Calculated properties

## H2HfO4Rb2 in C2/m
r2SCAN meta-GGA results
hull distance: 37 meV/atom
cohesive energy: 4.83 eV atom⁻¹
ρ_calc: 5.30 g/cm3
formation energy with SOC: -2.173 eV atom⁻¹

## C12H18Cl2N2O2 in P-1
r2SCAN+rVV10 results
[101]-direction electron mass: 1.6 m₀
electron effective mass in a direction tilted 19 degrees from the a axis: 6.3 m₀
electron effective mass m* parallel to the reciprocal axis b*: 34 m₀

## BMgRu in Cmcm
r2SCAN meta-GGA results
real part of the dielectric constant at a wavelength of 633 nm: 5.9
ε″(633 nm): 8.5

## CuSb2Zr6 in P-62m
r2SCAN meta-GGA results
free-carrier plasma energy without interband screening: 2.83 eV
minimum unscreened plasma energy over polarizations: 1.74 eV
lowest-energy plasmon: 16.86 eV
solar absorptance αs (opaque): 47 %
luminous transmittance of a 10 nm thick film: 23 %
width of the hyperbolic region: 0.00 eV